Simulation summary

* ZrSn$_3$S$_8$, sheet: DFT-PBE hole mass (harmonic mean over directions) 0.378 m_e
* hexagonal sodium sulphide (P6$_3$/mmc): WC hole mass (harmonic mean over directions) 0.548 m_e
* Al3P2As (P3m1): DFT-PBEsol hole mass (harmonic mean over directions) 0.308 m_e
* monoclinic Al$_8$Te$_2$Se$_3$S$_3$ (Cm), ε$_{biax}$ = -2.25% in the (100) plane, all other strains zero: r²SCAN+D3(BJ) hole mass (harmonic mean over directions) 0.364 m_e, energy relative to the unstrained cell 10.71 meV/atom, mean in-plane stress, positive in tension -3.116 GPa
* tetragonal ordered Sn$_{0.5}$Ge$_{0.5}$Se$_2$ (I$\bar{4}$), biaxial ε$_∥$ = +0.75%, (001) plane: MS2 hole mass (harmonic mean over directions) 0.533 m_e, energy relative to the unstrained cell 0.053 meV/atom, mean in-plane stress, positive in tension 0.067 GPa
* tetragonal aluminium niobate (P$\bar{4}$m2): revPBE (remark: doubtful) hole mass (harmonic mean over directions) 1.067 m_e
* rhombohedral MgGeTi2O6 (R3, no. 146), (11-20) plane strained biaxially by +1.5%: DFT-PBEsol (remark: doubtful) hole mass (harmonic mean over directions) 5.438 m_e
* InNbO4 (Cmmm), on the lattice of BiNbO4: DFT-PBEsol hole mass (harmonic mean over directions) 2.305 m_e
* cubic zinc telluride (F$\bar{4}$3m), biaxial ε$_∥$ = +3.6%, (001) plane: DFT-PBE hole mass (harmonic mean over directions) 0.151 m_e, energy relative to the unstrained cell 13.12 meV/atom, mean in-plane stress, positive in tension 1.950 GPa; vs measured: unstrained ZnTe (F-43m): hole mass 0.6 m_e (300 K)
* WV2MoO10 (P-4): LDA+U (remark: doubtful) hole mass (harmonic mean over directions) 2.750 m_e
* monoclinic ordered Hf$_{0.25}$Ti$_{0.75}$O$_2$ (P2), biaxial ε$_∥$ = +2%, (001) plane: GFN1-xTB (tight binding) hole mass (harmonic mean over directions) 1.183 m_e, energy relative to the unstrained cell 4.492 meV/atom, mean in-plane stress, positive in tension 3.571 GPa
* Al2Ga2P3As (Pm), at 0.5 GPa: DFT-PBE hole mass (harmonic mean over directions) 0.289 m_e
* rhombohedral ordered Ge$_{1.5}$Si$_{1.5}$N$_4$ (R3): DFT-PBE (remark: doubtful) hole mass (harmonic mean over directions) 1.517 m_e
* orthorhombic K$_2$AgBi (Cmcm): DFT-PBEsol hole mass (harmonic mean over directions) 1.278 m_e
* Cs2Ge2Cl3Br3 (Cm): DFT-PBEsol hole mass (harmonic mean over directions) 0.082 m_e, shear modulus (Hill average) 9.83 GPa, Young's modulus (Hill average) 24.41 GPa, Poisson's ratio (Hill average) 0.241, longitudinal speed of sound in a polycrystal 2.707 km/s
* tetragonal Pb$_2$SnTiO$_6$ (P4mm): DFT-PBEsol hole mass (harmonic mean over directions) 0.655 m_e
* tetragonal HfGeSi$_2$O$_8$ (I$\bar{4}$m2): DFT (LDA) hole mass (harmonic mean over directions) 2.083 m_e
* trigonal ordered In$_{0.625}$Al$_{0.375}$N (P3m1), constrained to the Ga$_5$Al$_3$N$_8$ lattice: DFT-PBEsol hole mass (harmonic mean over directions) 0.632 m_e
* monoclinic Cd$_2$ZnCl$_6$ (C2/m), biaxial ε$_∥$ = +0.8%, (010) plane: GLLB-SC (remark: doubtful) hole mass (harmonic mean over directions) 2.087 m_e
* monoclinic Mg$_3$Sc$_2$N$_4$ (C2/c): revTPSS hole mass (harmonic mean over directions) 0.493 m_e
* orthorhombic BaPbZrHfO$_6$ (Pmmm), constrained to the BaPbZrTiO$_6$ lattice: DFT-PBE hole mass (harmonic mean over directions) 0.508 m_e
* orthorhombic Ba$_2$LaTaO$_6$ (Pmm2), under an applied pressure of 2 GPa: mBJ (remark: doubtful) hole mass (harmonic mean over directions) 3.056 m_e
* tetragonal HfSn$_3$O$_8$ (P$\bar{4}$2m), under an applied pressure of 6 GPa: DFT-PBEsol hole mass (harmonic mean over directions) 1.357 m_e
* tetragonal Ruddlesden-Popper Sr3Hf2O7 (I4/mmm): RPBE hole mass (harmonic mean over directions) 1.422 m_e
* orthorhombic disilver trioxide (Fdd2), uniaxial strain ε = -1.5% along [001]: DFT-PBEsol hole mass (harmonic mean over directions) 2.742 m_e, energy relative to the unstrained cell 0.394 meV/atom, uniaxial stress, positive in tension -0.567 GPa
* orthorhombic ordered Mg$_{0.25}$Zn$_{0.75}$O (Amm2): DFT-PBE hole mass (harmonic mean over directions) 0.609 m_e
* trigonal ordered SnS$_{1.8}$Se$_{0.2}$ (P3m1): DFT-PBE hole mass (harmonic mean over directions) 0.542 m_e
* orthorhombic BaPbZr$_2$O$_6$ (Pmm2): DFT (r2SCAN) (remark: doubtful) hole mass (harmonic mean over directions) 1.681 m_e
* cubic YLu$_3$Ni$_4$Sb$_4$ (P$\bar{4}$3m), under an applied pressure of 12 GPa: DFT-PBEsol (remark: doubtful: the gap is so narrow that the bands may be inverted) hole mass (harmonic mean over directions) 0.284 m_e
* trigonal Cd$_2$ZnSe$_3$ (P3m1), ε$_{biax}$ = +1.5% in the (11$\bar{2}$0) plane, all other strains zero: DFT-PBEsol hole mass (harmonic mean over directions) 0.166 m_e, energy relative to the unstrained cell 3.938 meV/atom, mean in-plane stress, positive in tension 1.779 GPa
* ordered MoSe$_{0.5}$S$_{1.5}$, sheet: DFT-PBE (remark: doubtful) hole mass (harmonic mean over directions) 0.592 m_e
* Ag2CdHgAs2S6 (P1): r²SCAN+D3(BJ) hole mass (harmonic mean over directions) 1.074 m_e